{"formula": "CSi", "sg": "P6_3mc", "case": "(0001) cleavage through a layer of interstitial H, 4H polytype, H coverage 12.2 nm⁻² (1 per primitive surface cell), charge-neutral cell, cleaved between atomic planes spaced 1.89 Å apart, one face Si-terminated and the other C-terminated", "xc": "PBEsol on rescaled r2SCAN geometries", "remark": "not checked against measurements; the guests by themselves already part the crystal", "maximum traction under rigid separation (estimated at the r2SCAN peak-traction opening) [GPa]": 0.52, "peak traction change Δσ_max/σ_max,0 relative to the pure crystal (estimated at the r²SCAN peak opening) [%]": -99.1}
{"formula": "ClNa", "sg": "Fm-3m", "case": "cleavage along the (111) plane, cleaved between atomic layers 1.62 Å apart, one surface Na-terminated and the other Cl-terminated", "xc": "DFT-r2SCAN", "remark": "not checked against measurements", "maximum traction under rigid separation [GPa]": 12.4, "critical opening δc at peak cohesive stress [angstrom]": 1.400}